{"formula": "rhombohedral Al2PtCa", "sg": "R3m, no. 160", "case": "(11-20) face, 8.6 Å film", "xc": "HSE", "remark": "doubtful: it includes the strain energy of another functional's geometry", "surface energy [J/m2]": 1.22}
{"formula": "beta-CrRbCl3", "case": "(100) face, 18.0 Å film", "xc": "HSE", "remark": "not the ground state", "surface energy [J/m2]": 0.11}
{"formula": "SnGeSiO6", "sg": "P312", "case": "(11-20) surface, 7.2 Å film", "xc": "r2SCAN-L", "remark": "doubtful: it includes the strain energy of another functional's geometry", "surface energy [J/m2]": 1.53}
{"formula": "C54 TiGe2", "sg": "Fddd", "case": "(010) surface, 10.7 Å film", "xc": "GGA-PBEsol", "surface energy [J/m2]": 1.57}
{"formula": "orthorhombic Mo3Nb2Ta", "sg": "Amm2, no. 38", "case": "(010) face, 6.4 Å film", "xc": "r²SCAN", "surface energy [J/m2]": 3.30}
{"formula": "orthorhombic NiCs2Po2", "sg": "Immm, no. 71", "case": "(100) face, 7.9 Å film", "xc": "GAM", "remark": "doubtful: it includes the strain energy of another functional's geometry", "surface energy [J/m2]": 0.21}
{"formula": "tetragonal NbScSi", "sg": "P4/nmm, no. 129", "case": "(100) face, 3.8 Å film", "xc": "HSE", "remark": "doubtful: it includes the strain energy of another functional's geometry", "surface energy [J/m2]": 1.94}
{"formula": "tetragonal ZnPd2V", "sg": "P4/mmm, no. 123", "case": "(110) face, 3.9 Å film", "xc": "r2SCAN+D3(BJ)", "surface energy [J/m2]": 2.30}